DFT results

With DFT-r2SCAN, we obtain for hexagonal Zr3AlN2 (P63/mmc, No. 194) a heat of formation of -1.45 eV per atom.
Calculations on tetragonal SnHfO4 (P-421m, No. 113) with DFT-HSE06 yield a heat of formation of -2.62 eV per atom.
With DFT-r2SCAN, we obtain for tetragonal PbMg2SiP4 (I-4, No. 82) a heat of formation of -0.37 eV per atom.
Calculations on monoclinic lithium zinc germanate (Li2ZnGeO4) (Pc, No. 7) with r²SCAN+rVV10 yield a heat of formation of -2.08 eV per atom.
Calculations on kesterite copper zinc germanium sulfide with r²SCAN+rVV10 yield a heat of formation of -0.57 eV per atom.
Calculations on orthorhombic Zr3ScN4 (Cmmm, No. 65) with DFT-r2SCAN yield a heat of formation of -2.02 eV per atom.
Calculations on monoclinic erbium disilicate (Er2Si2O7) (P21/c, No. 14) with DFT-r2SCAN yield a heat of formation of -3.54 eV per atom.
Calculations on rhombohedral ordered Ba0.2Sr0.8 (R-3m, No. 166) with DFT-r2SCAN yield a heat of formation of -0.01 eV per atom.
Calculations on NbAu (P4/nmm) with DFT-r2SCAN yield a heat of formation of -0.12 eV per atom.
Calculations on trigonal SnNi2Mg2 (P-3m1, No. 164) with r²SCAN+rVV10 yield a heat of formation of -0.17 eV per atom.
Calculations on Ge2Te3 (C2/c) with DFT-HSE06 yield a heat of formation of -0.07 eV per atom.
Calculations on tetragonal thorium oxytelluride (ThOTe) (P4/nmm, No. 129) with DFT-HSE06 yield a heat of formation of -2.81 eV per atom.